First-principles data

According to DFT-r2SCAN, LiZrSb in P63/mmc, No. 194 has a largest atomic moment of 0.56 μB, a magnetisation of 0.18 T, a size of the spin polarisation at Fermi level of 29 % and a lead of parallel spins over the best other order of 19.5 meV per magnetic atom.
At the r2SCAN+rVV10 level, Na2Ti2As2N in I4/mmm (remark: the magnetic order is undecided) shows a largest atomic moment of 0.26 μB, a magnetisation of 0.07 T, a size of the spin polarisation at Fermi level of 67 % and a lead of parallel spins over the best other order of 1 meV per magnetic atom.
At the DFT-r2SCAN level, V6AlGe in Pm-3, No. 200 shows a largest atomic moment of 0.29 μB, a magnetisation of 0.26 T and a size of the spin polarisation at Fermi level of 25 %.
According to r2SCAN+U, LiMnF3 in R3c has a largest atomic moment of 4.23 μB, a magnetisation of 0.00 T and a lead of parallel spins over the best other order of -15 meV per magnetic atom.